First-principles data

Formula & Case & Theory & max. host atom displacement [Å] & Energy penalty for host lattice deformation [eV] \\
\hline
Cl adsorbed on W(110) & 1.8 Cl/nm², most stable site & rev-vdW-DF2 & 0.07 & 0.09 \\
Mo(100) with H at the transition state for inward diffusion & hydrogen coverage 1.3 nm⁻², connecting the most favorable sites on the surface and at most 2.15 Å beneath it & rev-vdW-DF2 & 0.34 & 0.33 \\
S at a subsurface interstitial site of Nb(110) & S areal density 1.6 nm⁻², energetically preferred site between 2.15 and 4.3 Å deep & rev-vdW-DF2 & 0.75 & 2.28 \\
TS geometry for migration of atomic nitrogen into the Al$_{3}$Ti(110) surface terminated by Al & nitrogen coverage 1.4 nm⁻², connecting the most favorable sites on the surface and at most 2.15 Å beneath it & rev-vdW-DF2 & 0.46 & 0.71 \\
atomic F on the Ni-terminated δ-Ni2Si(100) surface & axes b < a < c, 1.9 F atoms/nm², most stable site & rev-vdW-DF2 & 0.17 & 0.13 \\
saddle-point configuration for an inward F hop at the (Si,Ti)-terminated TiSi(210) surface & axes b < c < a, 1.0 F atoms/nm², between its most stable site on the surface and that up to 2.15 Å deep & rev-vdW-DF2 & 0.60 & 1.27 \\